We ran r2SCAN+rVV10 on Ag2Hg3Ge3S6 (I-4m2, no. 119) and found that its modulus of rigidity is 12 GPa and its modulus of elasticity is 33 GPa. When Ba3PbNiCrRe2O12 (R3m, no. 160) is calculated with DFT-r2SCAN, the modulus of rigidity is 66 GPa and the modulus of elasticity is 175 GPa. When Ge2SiAs (R-3, no. 148) is calculated with r2SCAN+D4, the modulus of rigidity is 44 GPa and the modulus of elasticity is 106 GPa. When Lu3As2Se (I4/mmm) is calculated with r2SCAN+rVV10, the modulus of rigidity is 64 GPa and the modulus of elasticity is 156 GPa. We ran DFT-r2SCAN on Ba3AlN3 (P21/c, no. 14) and found that its modulus of rigidity is 25 GPa and its modulus of elasticity is 66 GPa. When Li3Cu (Pnma, no. 62) is calculated with DFT-r2SCAN, the modulus of rigidity is 9 GPa and the modulus of elasticity is 24 GPa. When InAlSb2 (I-42d, no. 122) is calculated with r2SCAN+rVV10, the modulus of rigidity is 27 GPa and the modulus of elasticity is 69 GPa. We ran r2SCAN+U on Cu4Co3AlO8 (P63/mmc, no. 194) and found that its modulus of rigidity is 77 GPa and its modulus of elasticity is 204 GPa. We ran r2SCAN+rVV10 on GaGeAsSe (P63mc, no. 186) and found that its modulus of rigidity is 22 GPa and its modulus of elasticity is 54 GPa. When NaIn3S5 (Pbam) is calculated with DFT-r2SCAN, the modulus of rigidity is 28 GPa and the modulus of elasticity is 71 GPa. We ran r2SCAN+rVV10 on Rh2SiSe3 (Pm, no. 6) and found that its modulus of rigidity is 71 GPa and its modulus of elasticity is 183 GPa. When palmierite-type Ba3(PO4)2 is calculated with DFT-r2SCAN, the modulus of rigidity is 37 GPa and the modulus of elasticity is 97 GPa. We ran r2SCAN+rVV10 on Bi2Nb3Te5 (I-43m, no. 217) and found that its modulus of rigidity is 65 GPa and its modulus of elasticity is 160 GPa. When Zn4Sn3O10 (Pmn21) is calculated with DFT-r2SCAN, the modulus of rigidity is 60 GPa and the modulus of elasticity is 162 GPa. When K2AlOHF5 (P2, no. 3) is calculated with r2SCAN+rVV10, the modulus of rigidity is 18 GPa and the modulus of elasticity is 46 GPa. We ran DFT-PBEsol on Cu2Ta4O11 (C2/c, no. 15) and found that its modulus of rigidity is 58 GPa and its modulus of elasticity is 159 GPa. We ran DFT-r2SCAN on Mg2HfTiN4 (R-3m, no. 166) and found that its modulus of rigidity is 153 GPa and its modulus of elasticity is 368 GPa. We ran DFT-r2SCAN on Al2TiO5 (Pnma, no. 62) and found that its modulus of rigidity is 74 GPa and its modulus of elasticity is 190 GPa. When Al2TiO5 (Cmcm) is measured, the Young's modulus is 18 GPa (300 to 1260 K, mean over range, likely microcracked ceramic). We ran DFT-r2SCAN on MgRu2Ir3 (P-62m, no. 189) and found that its modulus of rigidity is 133 GPa and its modulus of elasticity is 342 GPa. When HoTaC2 (R-3m, no. 166) is calculated with DFT-r2SCAN, the modulus of rigidity is 171 GPa and the modulus of elasticity is 409 GPa. When PbGe5O12 (P-31m) is calculated with DFT-r2SCAN, the modulus of rigidity is 118 GPa and the modulus of elasticity is 299 GPa. We ran r2SCAN+U on CsTlNi2Cr3O12 (P213, no. 198) and found that its modulus of rigidity is 36 GPa and its modulus of elasticity is 88 GPa. When Ti3N5 (P4/mmm, no. 123) is calculated with DFT-r2SCAN, the modulus of rigidity is 102 GPa and the modulus of elasticity is 263 GPa. When Cs2LiCoH6 (P-3m1, no. 164) is calculated with r2SCAN+rVV10, the modulus of rigidity is 13 GPa and the modulus of elasticity is 32 GPa.